First-principles data

crystal & case & theory & remark & result \\
\hline
α-cristobalite SiO$_{2}$(101) slab bearing 4.9 single silanols (≡Si-OH) per square nanometer of surface & band of the symmetric Hf-C stretch of CH bonded to two C and Hf (mixed with the skeletal bend at Hf bonded to five C and three O; one mode per cell) at the reacting site after the step O-Hf(C5H5)(NMe2)(OH)* + H2O → O-Hf(C5H5)(OH)2* + HNMe2 (earlier: HfCp(NMe2)3 binds at O-H and loses NMe2 as HNMe2, then H2O replaces the grafted group's NMe2 with OH, releasing HNMe2), 1.6 nm² supercell & rev-vdW-DF2 & the product may have lower forms & mean length of the stretching bonds 2.511 Å \\
p(2×2)-O on Ru(0001) at a quarter monolayer in hcp hollows & band of the symmetric Ru-F stretch of F bonded to two Ru (one mode per cell) at the reacting site after the step WF6 → WF5* + F*, 1.0 nm² supercell & DFT-PBEsol & the product may have lower forms & mean length of the stretching bonds 2.136 Å \\
otherwise clean Si(001)-(2×1) surface & band of the symmetric Si-H stretch of SiH2 bonded to two Ge (one mode per cell) at the reacting site before the step SiH2* → SiH* + H* (bridging neighbouring atoms of two dimers in one row (Ge and Ge)), 2.4 nm² supercell & r²SCAN+rVV10 & - & mean length of the stretching bonds 1.490 Å; Cartesian force constant between the bond's two atoms (along the bond) 16.4 eV/Å² \\
OH-terminated amorphous InGaZnO$_{4}$ (6.9 OH nm⁻²) & band of the N-H stretch of hydrogen-bonded NH bonded to C and Si (one mode per cell) at the reacting site before the step O-H* + O-SiH2(NHtBu)* → (O)2SiH2* + tBuNH2 (earlier: SiH2(NHtBu)2 binds at O-H and loses NHtBu as tBuNH2), 1.2 nm² supercell & r²SCAN+rVV10 & one small patch, and a learned potential made the glass & mean length of the stretching bonds 1.025 Å; Cartesian force constant between the bond's two atoms (along the bond) 36.6 eV/Å²; hydrogen-bond length from H to O 2.00 Å \\
hydroxylated monoclinic ZrO2(001), with 7.5 bridging OH per nm² & band of the O-H stretch of OH bonded to Hf and two Zr (one mode per cell) at the reacting site after the step O-H* + HfCl4 → O-HfCl3* + HCl, 1.1 nm² cell & rev-vdW-DF2 & the product may have lower forms & mean length of the stretching bonds 0.976 Å \\
clean alpha-Al$_{2}$O$_{3}$ (0001) & band of the C-H stretch of CH3 bonded to Si (the higher in wavenumber of 2 such; one mode per cell) at the reacting site after the step SiMe3Cl → SiMe3* + Cl*, 1.4 nm² supercell & DFT-PBEsol & other bonds also changed, which the equation doesn't show; the product may have lower forms & mean length of the stretching bonds 1.108 Å \\